Computed values

crystal, symmetry, case, theory, remark, harmonic mean of the directional hole effective masses [m₀]
CdGeO4Zn, "Imma, #74", -, DFT-PBEsol, doubtful, 1.409
Ba2O6TeZn, "Fm-3m, #225", -, DFT-r2SCAN, -, 1.256
F4HgRb2, "I4/mmm, #139", at 2 gigapascals, LAK, -, 0.836
defect chalcopyrite mercury thiogallate, "I-4, #82", -, SCAN, -, 0.415